First-principles data

ordered Cd0.2Hg0.8S (Cm, No. 8)
functional: HSE06 hybrid DFT
shortest interatomic distance: 2.549 Å

In3Al2P3Sb2 (11-20) (R3m, No. 160), 4.2 Å thick film
functional: r2SCAN meta-GGA
ionization energy: 5.55 eV

LaYCo2 (Amm2), (010) surface, 6.0 Å film
functional: r2SCAN meta-GGA
surface energy per unit area: 1.34 J/m2

FeNi5Pt (Imm2)
functional: DFT (PBEsol)
volumetric mass density: 11.44 g cm⁻³
average nearest-neighbour interatomic distance: 2.435 Å
cell length a: 2.555 Å
unit-cell edge length b: 3.493 Å
unit cell dimension c: 17.71 Å
average distance from Ni to its 12 nearest neighbors: 2.500 Å

NbW4Mo (P3m1, No. 156)
functional: PET-OMAD-S (machine-learned potential)
bulk modulus B0: 265 GPa

Ca2MoO5 (C2), Sr substituting for Ca, 1 in 8
functional: HISS
calculated width of the largest electronic gap close to EF: 5.284 eV
calculated gap between the highest occupied and lowest unoccupied levels: 5.284 eV

Ca2LaCu (P4mm, No. 99), copper-site gold (Au_Cu), 1 of 8 replaced
functional: WC
density of states within about 0.4 eV of the Fermi energy: 1.138 states/eV per atom

In4S2SeTe3 (Imm2)
functional: MACE-MPA-0 (machine-learned potential)
ΔEf: -0.24 eV per atom

In2AlSb3 (010) (Imm2, No. 44), 6.8 Å thick film
functional: vdW-DF3-opt2
electron affinity (EA): 4.60 eV

Sc3PtZn3Si2 (P-62m), (10-10) surface, 11.3 Å film
functional: r2SCAN+SOC
remark: doubtful: it includes the strain energy of another functional's geometry
surface energy per unit area: 1.63 J/m2

Nb4Rh (0001) (R-3m, No. 166), 13.8 Å thick film
functional: HSE06 hybrid DFT
calculated energy gap: 0.00 eV

BaYCuNiO5 (P4mm, No. 99), copper-site iron (Fe_Cu), 1 of 4 replaced
functional: r2SCAN+rVV10
remark: doubtful: it includes the strain energy of another functional's geometry
substitution energy E_sub: -3.75 eV